tavorite-type HFeSO5 (C2/c, #15) was studied in r2SCAN+rVV10 (remark: not the ground state), where its largest single-site spin moment (m_max) equals 4.122 μ_B. In experiments on HFeSO5 (Pnma), the ordered moment is 4.55 μB (for Fe, 4.2 K, neutron powder diffraction).
The (11-20) facet of Y2SSeH2 (P-3m1, #164) (9.4 Å slab) was studied in HSE06, where its electron affinity (EA) equals 2.59 eV.
The (100) facet of BeOsSi (I4mm, #107) (8.9 Å slab) was studied in PBEsol, where its specific surface energy equals 3.20 J/m².
Within r2SCAN, Y5Ir3 (Cc) is found to have an average DOS within approximately ±0.4 eV of the Fermi level of 0.664 states/eV per atom.
A 2D sheet of Ta2ReS5Se (Cm, #8) (number of layers: 2) was studied in r2SCAN+D3(BJ), where its mean distance to the closest neighbouring atom equals 2.422 Å, its vertical distance between the top and bottom atoms equals 9.442 Å and its mean spacing of neighbouring layers equals 6.178 Å.
A Ti-on-Sn substitution (TiSn) (site 2 of 2) in NbMoSn2S8 (Pmm2, #25) (1/4 substitution) was studied in r2SCAN+SOC, where its average DOS within approximately ±0.4 eV of the Fermi level equals 0.413 states/eV per atom.
Within r2SCAN, PdPt3O2Cl4 (C2/m, #12) is found to have a directional harmonic mean hole mass ⟨1/mh*⟩⁻¹ of 1.600 mₑ and an excess enthalpy over a mechanical mixture of I41/amd Pd2OCl2 and I41/amd Pt2OCl2 of -2.420 meV per atom.
The (11-20) facet of CaPdAgZn (R3m, #160) (8.8 Å slab) was studied in LDA, where its average DOS within approximately ±0.2 eV of the Fermi level equals 0.452 states/eV per atom.
A Zn-on-Cu substitution (ZnCu) (site 2 of 3) in Pd4AuCu3 (P4/mmm, #123) (1/12 substitution) was studied in optB88-vdW (remark: doubtful: it includes the strain energy of another functional's geometry), where its substitution energy equals -1.06 eV.
Within PBEsol, Sr substituting for Eu in EuLaI4 (C2/c) (1 in 4) is found to have a spin polarization P close to the Fermi level of 11.87 %, a net spin magnetisation per cell of 21.19 μ_B and a largest single-site spin moment (m_max) of 6.956 μ_B.
Within LDA, a Te-on-B substitution (TeB) in Ga3BAs4 (P1, #1) (1/4 substitution) (remark: doubtful: it includes the strain energy of another functional's geometry) is found to have a substitution energy of 0.87 eV.
The (010) surface of monoclinic Cu2SiS3 (Cc) (5.5 Å film) was studied in r2SCAN (remark: doubtful: it includes the strain energy of another functional's geometry), where its specific surface energy equals 0.44 J/m².
Within vdW-DF2, neutral N in an interstitial position (N_i) in CaNi8 (I4/mmm, #139) (27 atoms per supercell) is found to have an average DOS within approximately ±0.4 eV of the Fermi level of 1.551 states/eV per atom, a spin polarization P close to the Fermi level of -32.15 %, a net spin magnetisation per cell of 7.172 μ_B and a largest single-site spin moment (m_max) of 0.438 μ_B.
Within GW (G0W0 from r2SCAN), HCuTlSO5 (P21/m) (remark: doubtful) is found to have a theoretical largest spacing between adjacent energy levels near the Fermi level of 4.454 eV.
Within BEEF-vdW, the (100) facet of Ge2Te2S (Cmc2_1, #36) (7.7 Å slab) (remark: doubtful: it includes the strain energy of another functional's geometry) is found to have a specific surface energy of 0.10 J/m².
Within RS-DDH, a Na-on-Li substitution (NaLi) in RbLiZnO2 (I-4m2, #119) (1/5 substitution) is found to have a theoretical largest spacing between adjacent energy levels near the Fermi level of 4.913 eV and a theoretical HOMO-LUMO gap of 4.913 eV.
Within TM, a neutral Bi antisite on the As site (BiAs) in Sc4AsSb2Bi (P2/m, #10) (32 atoms per supercell) is found to have an average DOS within approximately ±0.4 eV of the Fermi level of 0.213 states/eV per atom.
The (010) facet of TiPtSi2 (Pmn2_1, #31) (11.1 Å slab) was studied in BEEF-vdW (remark: doubtful: it includes the strain energy of another functional's geometry), where its specific surface energy equals 1.59 J/m².
Within PBEsol, the (010) surface of MgBe2Se3 (Cc) (5.8 Å film) is found to have a theoretical minimum vertical band gap of 2.414 eV.
Within GAM, ordered Hf2.5Zr0.5ZnP (Cm, #8) (remark: doubtful: it relaxed to a cell whose proportions differ from the given one's by over 8%) is found to have a volume per atom of 19.2 Å3/atom.
The (11-20) facet of Ru3Ni (P-6m2, #187) (4.0 Å slab) was studied in PBEsol, where its specific surface energy equals 3.34 J/m².
Nb substituting for W in TaWMo3 (I4mm) (1 in 5) was studied in r2SCAN+SOC, where its average DOS within approximately ±0.4 eV of the Fermi level equals 0.403 states/eV per atom.
Within PBEsol, the (110) surface of Mn2CoZn (F-43m) (8.0 Å film) (remark: doubtful) is found to have a specific surface energy of 2.48 J/m².
Within r2SCAN+D4, a neutral Hg antisite on the S site (HgS) (next to 4 Zn) in ordered Hg0.2Zn0.8S (I-4, #82) (30-atom host supercell, chemical potentials taken from the elemental phases) is found to have a formation energy of 5.17 eV.